Computed values

PbSe2 in I4/mcm, Ti substituting for Pb, 1 in 8
functional: rMS-RPBEl
substitution energy: -0.4 eV

La3YO6 in #148, N_O center (site 1 of 2), 1/24 substitution
functional: PBEsol
substitution energy: 5.6 eV

Zr4TiSn3O16 in #25
functional: HSE06
volume: 12 Å³ per atom

YSi2 in P6/mmm, Mg substituting for Y, 1 in 8
functional: r2SCAN
lattice constant a: 4.082 Å
lattice constant c: 3.949 Å
mean distance from the doped site to its 12 nearest neighbours: 3.049 Å
change in volume per atom: -0.809 %

Rb2In2As2O in C2/m, N substituting for O, 1 in 4
functional: r2SCAN
net spin moment of the cell: 1 μB
largest spin moment on one atom: 0.544 μB

Pd4Si, thin (101)-oriented layer, thickness of about 9 Å, with substitution of the outermost Pd by Pt
functional: PBEsol
work function: 5.2 eV

ZrPt5As in #123, Ga_As center, 1/4 substitution
functional: HSE06
density of states within about 0.4 eV of the Fermi level: 0.270 states/eV per atom

SrPt2InSb in #11
functional: LDA
density of states within about 0.2 eV of the Fermi level: 0.532 states/eV per atom

Y3FeAl3Sn2 in P-62m, neutral Fe-on-Sn antisite, 27-atom cell, from the pure elements
functional: PET-OMat-S (machine-learned potential)
formation energy: 2.2 eV

Cu2SnCl6, V_Sn (q = 0) center in a sheet, 36 atoms/cell
functional: HSE06
computed gap between filled and empty levels: 0.269 eV
net spin moment of the cell: 4 μB
largest spin moment on one atom: 0.521 μB

Ru3RhPt2 in P3m1, (11-20) surface, 4.1 Å film
functional: r2SCAN
work function: 4.8 eV

AlSiP3 in #62, (001) face, thickness t = 6.1 Å
functional: PET-OMAD-S (machine-learned potential)
surface energy: 0.5 J/m²

Ge3Bi10Se2Te21 in Cm, middle pair
functional: LDA
remark: doubtful: it includes the strain energy of another functional's geometry
interaction energy of the pair (negative for attraction): -0.434 eV

bixbyite In2O3 in Ia-3, Lu substituting for In (site 1 of 2), 1 in 16
functional: MS0
remark: doubtful: it includes the strain energy of another functional's geometry
substitution energy: -4.7 eV

Ta2WMn in #51
functional: r2SCAN
formation energy: -0.1 eV per atom

MoTlOI4 in P1, neutral I-on-Tl antisite, 28-atom cell
functional: r2SCAN+rVV10
remark: not the ground state; doubtful
largest spin moment on one atom: 0.646 μB

W2RuNi2Si4 in P3m1, (11-20) surface, 7.8 Å film
functional: WC
density of states within about 0.2 eV of the Fermi level: 0.517 states/eV per atom

ScTaCr4 in #216, V_Sc (q = 0) center, 24-site supercell, all Δμ = 0 relative to the elemental phases
functional: optB86b-vdW
remark: doubtful: it includes the strain energy of another functional's geometry
formation energy: 5.0 eV

Zn8S3Se4Te in #156, In_Zn center (site 2 of 8), 1/24 substitution
functional: PBEsol
computed gap between filled and empty levels: 0.000 eV

In3Bi3Se7S in R3m
functional: LDA
computed band gap: 0.0 eV

TaRuAu in I4mm, (110) surface, 11.7 Å film
functional: r2SCAN
mean distance to the nearest neighbour: 2.600 Å
distance between the film's outermost nuclei: 9.681 Å
shortest distance between two atoms: 2.461 Å

LuGe2TaO8 in #82, V_Ge (q = 0) center (site 1 of 2), 24-site supercell, all Δμ = 0 relative to the elemental phases
functional: SevenNet-0+D3(BJ) (machine-learned potential)
formation energy: 10.6 eV

Ba2AlGa3Se8 in #6
functional: r2SCAN
transverse speed of sound in a polycrystal: 1.919 km/s
elastic Debye temperature: 205.9 K

BaAuZn2Si in #107
functional: r2SCAN+SOC
density of states within about 0.2 eV of the Fermi level: 0.355 states/eV per atom

HfZrRe4 in #186
functional: PBEsol
density of states within about 0.4 eV of the Fermi level: 0.896 states/eV per atom
energy of mixing from HfRe2 and ZrRe2 in the P63/mmc structure: -0.370 meV/atom

PtPd6Ag2 in C2/m
functional: r2SCAN
lattice constant a: 8.781 Å
lattice constant b: 3.956 Å
lattice constant c: 8.394 Å
density: 12.52 g/cm³
mean distance to the nearest neighbour: 2.764 Å
β of the conventional cell: 107.3 °

SrLuF5 in C2/c
functional: SevenNet-0 (machine-learned potential)
volume: 14 Å³ per atom

V2GeO6 in C2/m, (100) surface, 20.6 Å film
functional: HSE06
remark: doubtful: it includes the strain energy of another functional's geometry
surface energy: 0.6 J/m²

BaVAsO6 in P312, (11-20) surface, 7.5 Å film
functional: HISS
computed smallest direct gap: 4.005 eV

RbNaHg2Br6 in #148, (11-20) face, thickness t = 7.1 Å
functional: HSE06
remark: doubtful: the cells may differ in a second way, such as a distortion that only some of them made, so their differences needn't come from the stated change
computed band gap: 3.7 eV

TaW3S8 in #44, V_W (q = 0) center (site 1 of 2), 24 atoms/cell
functional: BEEF-vdW
density of states within about 0.4 eV of the Fermi level: 0.378 states/eV per atom

CoTe in P4/nmm, sheet, 4 layers
functional: TASK
density of states within about 0.2 eV of the Fermi level: 0.930 states/eV per atom